Simulation summary

According to scalar-relativistic r2SCAN, the Ta–Hg pair (neutral atoms, isolated) (lowest electronic state found, spin-unrestricted) has a net number of unpaired spins (0.45 Å apart) of 1, a net number of unpaired spins (0.5 Å apart) of 3, a net number of unpaired spins (0.6 Å apart) of 3, a net number of unpaired spins (0.7 Å apart) of 3, a net number of unpaired spins (0.8 Å apart) of 5 and a net number of unpaired spins (0.9 Å apart) of 5.